Simulation summary

Crystal; Case; Functional; Remark; Relative energy of the initial state (zero: separated neutral dangling bond and HF gas molecule) [eV]; Transition-state energy relative to the isolated neutral dangling bond and gas-phase HF [eV]; Final-state energy on the reaction path, measured from the unreacted neutral dangling bond and isolated HF [eV]; E(separated products) − E(separated reactants) [eV]
near-interface C dangling bond (C_3 back-bonds) at SiO2/diamond(111); 0.7 Å into the diamond from interface 1, total charge 0, reaction: C• + HF → C-F + H; HISS; "one path at one site in one model; not checked against measurements"; -0.04; 3.38; 2.10; 2.00